First-principles data

ZnLi₂Ba₃ (P4/mmm, No. 123) by r²SCAN+D4 => volume per atom 39.8 Å³ per atom